Computed values

r²SCAN linear response predicts that Ni2K3Cl2F5 (#139) has a magnon band width W_mag (linear-response method) of 82 meV, a Weiss constant θ from linear-response J_ij of -310 K, a spin-wave velocity (linear response) of 32.7 km/s and a T_N^MFA (linear response) of 304 K.
DD-r²SCANH with spin-orbit coupling predicts that Ba2SiP4 (I-42d) has an energy by which the lowest direct gap exceeds the band gap with the DD-r2SCANH functional of 0.38 eV.
r²SCAN gives GeSiC2 (#122) a magnetic moment per atom of 0.00 μ_B/atom.
HSE predicts that MnF3 (#15) has a calculated smallest direct band-gap energy E_g,dir of 3.65 eV and a volumetric mass density of 3.42 g/cm³. In experiments on it, the density is 3.701 g/cm³ (monoclinic, VF3 type, powder, 291 K, X-ray diffraction).
r²SCAN+rVV10 gives NaIn5Se5S3 (R3m) a shear modulus of 13 GPa and an elastic modulus of 37 GPa.
r²SCAN+rVV10 gives MoP3S2 (#164) a volumetric mass density of 3.58 g/cm³, a formation energy with respect to competing phases of 28 meV per atom and a cohesive energy of 4.27 eV atom⁻¹.
r²SCAN predicts that GaGd3O6 (#36) has a volumetric mass density of 7.64 g/cm³, a formation energy with respect to competing phases of -9 meV per atom and a cohesive energy of 6.54 eV atom⁻¹.
HSE gives InSnCl3 (Cmcm) a calculated smallest direct band-gap energy E_g,dir of 2.75 eV.
r²SCAN predicts that RuCs2H6Te (#8) has a magnetic moment per atom of 0.00 μ_B/atom.
r²SCAN+rVV10 gives Fe2ZnSe4 (#82) a volumetric mass density of 5.04 g/cm³ and a cohesive energy of 3.64 eV atom⁻¹.
r²SCAN predicts that Hg2BaSb2 (#164) has a V/N of 32.9 Å³ per atom.
GGA-PBE predicts that RuGd2LiO6 (#14) has a maximum magnetic moment on an individual atom of 6.76 Bohr magnetons and a saturation magnetic polarisation J_s of 1.09 T.
rev-vdW-DF2 predicts that AuICl (#122) has a V/N of 30.2 Å³ per atom.
HSE gives CsTaF6 (R-3) a magnetic moment per atom of 0.00 μ_B/atom.
r²SCAN gives Rb2TlPBr6 (Fm-3m) a V/N of 35.8 Å³ per atom.
GGA-PBE predicts that Pt2Ni2FeTh (#65) has a V/N of 16.2 Å³ per atom.
r²SCAN predicts that Ta4Hf2B13 (#65) (non-spin-polarized) has a formation energy per atom of -0.68 eV atom⁻¹.
GGA-PBE predicts that InRbO2 (#122) has a magnetic moment per atom of 0.00 μ_B/atom.
GGA-PBE predicts that ZnRh6Mo2W (#11) has a magnetic moment per atom of 0.00 μ_B/atom.
r²SCAN gives RbAuBr3 (C2/m) a formation energy per atom of -0.99 eV atom⁻¹.
r²SCAN+U predicts that SnCoF8 (#2) has a magnetic moment per atom of 0.00 μ_B/atom.
an optimally tuned hybrid (PBE-based, with a spin-orbit correction) gives K4Rb2O3 (#164) a calculated E_g,dir − E_g,fund (OT hybrid functional) of 0.34 eV.
r²SCAN+U predicts that Ba3MnRu2O9 (P-3m1) has a formation energy per atom of -2.29 eV atom⁻¹.
r²SCAN gives PtOs2Re2 (#194) a volumetric mass density of 21.75 g/cm³, a formation energy with respect to competing phases of 65 meV per atom, a cohesive energy of 7.48 eV atom⁻¹ and a density of states at the Fermi level of 0.71 per eV per atom.